Calculated properties

[r²SCAN] hexagonal CoTiSi (space group P-62m): electrons per atom (filled shells, Ti 3d) = 3.0, band centre from the Fermi level (filled shells, Ti 3d) = -2.21 eV, electrons per atom (filled shells, Co 3d) = 7.9, band centre from the Fermi level (filled shells, Co 3d) = -2.14 eV, electrons per atom (filled shells, Si 3p) = 3.2, band centre from the Fermi level (filled shells, Si 3p) = -3.65 eV
[r²SCAN] orthorhombic Sn2In6Pd (space group Amm2): electrons per atom (filled shells, Sn 5s) = 1.4, band centre from the Fermi level (filled shells, Sn 5s) = -6.87 eV, electrons per atom (filled shells, Sn 5p) = 2.5, band centre from the Fermi level (filled shells, Sn 5p) = -2.91 eV
[r²SCAN] monoclinic AuTl3K4O8 (space group C2/m): electrons per atom (filled shells, K 3p) = 5.9, band centre from the valence band top (filled shells, K 3p) = -12.60 eV, electrons per atom (filled shells, Tl 6s) = 0.9, band centre from the valence band top (filled shells, Tl 6s) = -5.07 eV, electrons per atom (filled shells, Tl 6p) = 0.7, band centre from the valence band top (filled shells, Tl 6p) = -2.67 eV
[r²SCAN] tetragonal InIr3Ti2 (space group P4/mmm): electrons per atom (filled shells, Ti 3d) = 2.8, band centre from the Fermi level (filled shells, Ti 3d) = -3.16 eV, electrons per atom (filled shells, Ir 5d) = 8.0, band centre from the Fermi level (filled shells, Ir 5d) = -3.45 eV, electrons per atom (filled shells, In 5s) = 1.0, band centre from the Fermi level (filled shells, In 5s) = -7.20 eV
[r²SCAN] tetragonal Ga3Ni12Ti (space group P4/mmm): electrons per atom (filled shells, Ga 4p) = 2.5, band centre from the Fermi level (filled shells, Ga 4p) = -4.37 eV
[r2SCAN+U] La4NiAl3O12 (space group I4/mmm): electrons per atom (filled shells, La 5d) = 1.1, band centre from the valence band top (filled shells, La 5d) = -3.18 eV, electrons per atom (filled shells, La 4f) = 0.2, band centre from the valence band top (filled shells, La 4f) = -2.16 eV, electrons per atom (filled shells, Ni 3d) = 8.0, band centre from the valence band top (filled shells, Ni 3d) = -3.70 eV
[r²SCAN] Ru2RhGa3 (space group P4/mmm): electrons per atom (filled shells, Ga 4p) = 2.0, band centre from the Fermi level (filled shells, Ga 4p) = -4.13 eV
[r²SCAN] orthorhombic In2Pd5Rh (space group Pbam): electrons per atom (filled shells, In 5p) = 1.9, band centre from the Fermi level (filled shells, In 5p) = -3.64 eV
[r2SCAN+rVV10] trigonal AgKTeBr6 (space group P312): electrons per atom (filled shells, K 3p) = 6.0, band centre from the valence band top (filled shells, K 3p) = -12.71 eV, electrons per atom (filled shells, Ag 4d) = 9.9, band centre from the valence band top (filled shells, Ag 4d) = -1.87 eV, electrons per atom (filled shells, Te 5s) = 2.0, band centre from the valence band top (filled shells, Te 5s) = -11.28 eV
[r²SCAN] BaPd4Bi2 (space group I4/mcm): electrons per atom (filled shells, Ba 5p) = 6.0, band centre from the Fermi level (filled shells, Ba 5p) = -13.88 eV, electrons per atom (filled shells, Pd 4d) = 9.5, band centre from the Fermi level (filled shells, Pd 4d) = -2.74 eV, electrons per atom (filled shells, Bi 6s) = 1.7, band centre from the Fermi level (filled shells, Bi 6s) = -11.31 eV
[r²SCAN] trigonal IrSnBiO6 (space group P-31c): electrons per atom (filled shells, Bi 6s) = 1.8, band centre from the Fermi level (filled shells, Bi 6s) = -9.15 eV, electrons per atom (filled shells, Bi 6p) = 1.2, band centre from the Fermi level (filled shells, Bi 6p) = -4.94 eV, electrons per atom (filled shells, Sn 5s) = 0.7, band centre from the Fermi level (filled shells, Sn 5s) = -7.27 eV
[r2SCAN+rVV10] Y4Te2SeS4 (space group C2/m): electrons per atom (filled shells, Y 4d) = 1.8, electrons per atom (filled shells, Te 5s) = 1.8, band centre from the valence band top (filled shells, Te 5s) = -10.36 eV, electrons per atom (filled shells, Te 5p) = 4.2, band centre from the valence band top (filled shells, Te 5p) = -2.00 eV, electrons per atom (filled shells, Se 4p) = 4.8
[r²SCAN] tetragonal Mg2GeS4 (space group I-42m): electrons per atom (filled shells, Ge 4s) = 1.2, band centre from the valence band top (filled shells, Ge 4s) = -9.62 eV, electrons per atom (filled shells, Ge 4p) = 2.2, electrons per atom (filled shells, S 3p) = 5.0, band centre from the valence band top (filled shells, S 3p) = -1.69 eV
[r²SCAN] tetragonal TiZrPb2O6 (space group P4mm): electrons per atom (filled shells, Ti 3d) = 2.0, band centre from the valence band top (filled shells, Ti 3d) = -3.29 eV, electrons per atom (filled shells, O 2p) = 4.9, band centre from the valence band top (filled shells, O 2p) = -2.50 eV
[r²SCAN] monoclinic UCr2Tl2S6 (space group C2/m): electrons per atom (filled shells, U 5f) = 2.9, band centre from the valence band top (filled shells, U 5f) = -0.84 eV, electrons per atom (filled shells, S 3p) = 4.6, band centre from the valence band top (filled shells, S 3p) = -3.30 eV
[r²SCAN] rhombohedral Pt8YLa3 (space group R3m): electrons per atom (filled shells, La 5d) = 2.2, band centre from the Fermi level (filled shells, La 5d) = -3.32 eV, electrons per atom (filled shells, La 4f) = 0.2, band centre from the Fermi level (filled shells, La 4f) = -2.52 eV, electrons per atom (filled shells, Y 4d) = 1.9, band centre from the Fermi level (filled shells, Y 4d) = -3.16 eV